With HSE06 on r2SCAN geometries, we obtain for an O atom (bonded to 3 Ga; 2.99 Å from the defect) at an O vacancy (charge 0; the missing O was bonded to 1 In and 2 Ga; nearest metals Ga at 1.3 Å, Ga at 1.4 Å, In at 2.6 Å, Ga at 3.3 Å and In at 3.7 Å) in amorphous oxide of In and Ga in the atomic ratio 1:5 (remark: such values missed their lab check; a learned potential made the glass) a quadrupole coupling C_Q of ¹⁷O of 4.99 MHz.
Calculations on the reaction Si2H6* → 2 SiH3* on Si-terminated PtSi(011) (axes b < a < c) precovered with 3.8 CH3 per nm² (1.58 nm² cell) with optB88-vdW//rev-vdW-DF2 (remark: not checked against measurements) yield a reaction energy (each species adsorbed separately) of -1.34 eV.
Experimentally, Si (Fd-3m) has a defect level above the valence band of 0.26 eV (for Ru, donor, interstitial (uncertain)). Calculations on an interstitial ruthenium atom (Ru_i) in c-Si (net magnetization 1 μB (q = +1), 2 μB (q = 0)) with DFT (r2SCAN) (remark: one charge would lose its carrier to a band; this method missed its lab check) yield a transition level above valence band (+1/0) of -0.05 eV and a transition level below conduction band (+1/0) of 0.82 eV.
With DFT (r2SCAN), we obtain for hydrogen interstitial close to the amorphous HfO2/amorphous In2O3 interface (d = 2.3 Å from interface 1 into a-In2O3, bonding: 1 O (q = +1), 2 In (q = -1)) (remark: one site in one model; shallow levels aren't counted; includes a wider rearrangement of the stack) a stable charge across the gap of amorphous In2O3 of 1 e.
Calculations on a surface Cu atom (bonded to O, and to O of the adsorbate; 0.6 Å below the adsorbate-free surface's top heavy atom; one of 2 alike) beside reacted hexafluoroacetylacetone (enol) (split into C5HF6O2 (on Cu) and H (on O)) on clean Cu2O(111) surface (coverage = 0.81/nm2) with HSE06 ΔSCF on r2SCAN+rVV10 geometries (remark: its lab check passed, but had no case like this; another termination may be more stable; the surface is metastable, as it has a lower form; includes a rearrangement of the slab; its calibration, in a metal, may not carry over; other products may be lower; less sure for a transition metal in a compound) yield a core-level Cu 2p3/2 binding energy (from the vacuum level of the adsorbate-free surface, calibrated to one measured line) of 937.77 eV.
Calculations on a shorted capacitor of polar (Pca21) Hf0.5Zr0.5O2 (001) between Ti-ended TiN(111) electrodes (8 cation planes thick, ordered alloy, rock-salt TiN strained to fit the film, abrupt single-domain model, polarization counted from cubic fluorite, with 1/2 H added for each outermost cation at its top interface, polarized toward the top interface, planes counted from the interface that the polarization points away from) with r2SCAN+rVV10 (remark: not checked against measurements) yield a mean cation Bader charge in cation plane 1 of 2.22 e, a mean cation Bader charge in cation plane 2 of 2.66 e, a mean cation Bader charge in cation plane 3 of 2.67 e, a mean cation Bader charge in cation plane 4 of 2.67 e, a mean cation Bader charge in cation plane 5 of 2.67 e and a mean cation Bader charge in cation plane 6 of 2.67 e.
With HSE06+D3(BJ), we obtain for interstitial O near the interface of amorphous HfO2 on monolayer MoS2 (3.7 Å into the amorphous HfO2 from interface 2, bonded to 1 Hf + 1 O at charge +1, bonded to 3 Hf at charge -2) (remark: one site in one model; a metastable level; not converged with the cell's size; its depth differs with its charge; this method missed its lab check) a transition level above valence band of monolayer MoS2 (-1/-2) of 0.66 eV, a transition level below conduction band of monolayer MoS2 (-1/-2) of 1.46 eV, a transition level above valence band of amorphous HfO2 (-1/-2) of 1.53 eV and a transition level below conduction band of amorphous HfO2 (-1/-2) of 4.03 eV.
With hybrid DFT (HSE06), we obtain for a zirconium substitutional on aluminum complexed with a hafnium substitutional on aluminum (ZrAl–HfAl) in wurtzite AlN (P6_3mc, #186) (charge -1, spin 1/2, about Cs symmetry, nucleus: Al with 4 N at 1.85 to 1.90 Å, 4.12 Å from the atom with the most spin, mean of 2 alike) (remark: the isotropic part lacks core polarization) an isotropic ²⁷Al hyperfine coupling a of -4.20 MHz and an axial ²⁷Al hyperfine coupling b (A∥ = a + 2b) of 1.63 MHz.